Simulation summary

formula & case & theory & remark & Zr 3d5/2 core-level binding energy (CLBE, from the surface's pre-adsorption vacuum level, aligned to one measured peak) [eV] \\
\hline
bare ($\bar{1}$11) surface of monoclinic ZrO$_{2}$ & surface Zr atom (bonded to 6 O, and to N of the adsorbate; 0.9 Å below the adsorbate-free surface's top heavy atom; one of 3 alike) beside reacted Zr(NMe2)4 (split into C6H18N3Zr (on O and Zr) and C2H6N (on Zr)), coverage 0.75 per nm² & PBEsol ΔSCF on r2SCAN+rVV10 geometries & its lab check passed, but had no case like this; its calibration, in a metal, may not carry over; other products may be lower; less sure for a transition metal in a compound & 186.26 \\